Simulation summary

Q: What does r2SCAN+rVV10 give for an F atom (in F3Mo; bonded to Mo; accepting an H bond from O; one of 3 alike) of the adsorbed product of the step O-H* + (O)2MoF4* → (O)3MoF3* + HF (earlier: MoF6 binds at O-H and loses F as HF, then the grafted group loses F as HF to another O-H) on α-Al2O3 (0001) (hydroxylated, bridging OH: 15.3 nm⁻²) (coverage 0.73 per nm²) (remark: the product may have lower forms)?
A: The bond length F-Mo is 1.94 Å, the hydrogen-bond length from H to its acceptor (accepted from O) is 1.76 Å and the height above the adsorbate-free surface's top heavy atom is 2.1 Å.

Task: estimate the r2SCAN meta-GGA result for a Zn atom (bonded to 4 O; 3.89 Å from the defect) at interstitial H (charge +1; as a hydroxyl; nearest metals Zn at 2.7 Å, In at 2.7 Å, In at 2.9 Å, Zn at 3.0 Å and In at 3.2 Å) in amorphous indium zinc oxide with an atomic In:Zn ratio of 2:1 (remark: such values missed their lab check; a learned potential made the glass).
Answer: quadrupole coupling C_Q of ⁶⁷Zn -21.9 MHz and field-gradient asymmetry η 0.57